Calculated properties

When an O-vacancy–F complex near the interface of SiO2 on the basal polar faces of 4H-SiC (3.1 Å into the amorphous SiO2 from interface 1, the Si face, (0001), of 4H-SiC against SiO2) is calculated with TASK (remark: one site in one model; the same calculation in HSE06 missed its lab check), the +1/0 trap level above the valence band edge of 4H-SiC is 1.96 eV and the 0/-1 trap level above the valence band edge of 4H-SiC is 2.94 eV.
We ran r2SCAN on interstitial carbon near the 4H-SiC(0001)/Al2O3 interface (3.1 Å into the amorphous Al2O3 from interface 1, the Si face, (0001), of 4H-SiC against Al2O3, bonded to 1 Al + 2 O at charge +2, bonded to 4 Al at charge -4) (remark: one site in one model; a metastable level in HSE06; its depth differs with its charge; the same calculation in HSE06 missed its lab check) and found that its +2/+1 trap level above the valence band edge of 4H-SiC is 0.57 eV and its +1/0 trap level above the valence band edge of 4H-SiC is 0.52 eV.